Simulation summary

crystal & symmetry & system & functional & remark & result & measured \\
\hline
Rb4Si2GeCS2 & Cm & +0.8% uniaxial strain along [100] & PBE & doubtful & hole mass (harmonic mean over directions) 1.875 m_e & - \\
4H-carborundum & P63mc, No. 186 & +1.6% uniaxial strain parallel to [1-100] & HSE06 & - & theoretical smallest direct gap 4.341 eV & unstrained SiC (cubic, F-43m): smallest direct gap 6.0 eV (300 K) \\
ordered Si0.125Ge0.875 & P3m1, No. 156 & - & PBE & - & energy of formation 0.02 eV/atom & - \\
ordered Hg0.5Zn0.5S & R3m, No. 160 & - & LDA & - & volume 21.7 Å³/atom & - \\
CuPt-ordered InP0.5As0.5 & - & +1% uniaxial strain parallel to [0001] & r²SCAN & - & volume 27.2 Å³/atom & - \\
ZnMg2O3 & P-3m1, No. 164 & -3% uniaxial strain parallel to [0001] & PBE & - & energy relative to the unstrained cell 7.959 meV/atom; uniaxial stress, positive in tension -8.408 GPa & - \\
GaAlN2 & P3m1 & - & LDA & - & volume 10.7 Å³/atom & - \\
ordered Zr0.5Ti0.5Se2 & P-4m2, No. 115 & external pressure of 1.5 GPa & PBEsol & - & lattice constant a 4.475 Å; lattice constant c 6.463 Å; density 5.838 g/cm³; mean distance to the nearest neighbour 2.603 Å; shortest distance from Se to its first shell of neighbours 2.571 Å; longest distance from Se to its first shell of neighbours 3.357 Å & - \\